Calculated properties

formula; system; method; remark; mean energy of the third-lowest majority-spin Ce f level in the conduction band (above the valence band edge) [eV]; bottom of the third-lowest majority-spin Ce f level in the conduction band (above the valence band edge) [eV]; top of the third-lowest majority-spin Ce f level in the conduction band (above the valence band edge) [eV]; filling of the third-lowest majority-spin Ce f level in the conduction band [%]; share on Ce of the third-lowest majority-spin Ce f level in the conduction band [%]
α-Ga2O3 (R-3c) doped with Ce on 6.25% of the Ga sites (2.6×10²¹ cm⁻³); neutral dopants on a regular lattice, r2SCAN cell of the dopant-free crystal, SOC off; LAK on r2SCAN geometries; "not checked against measurements; dopant states pin the Fermi level, so the carrier count is an estimate"; 6.52; 6.41; 6.66; 0.0; 91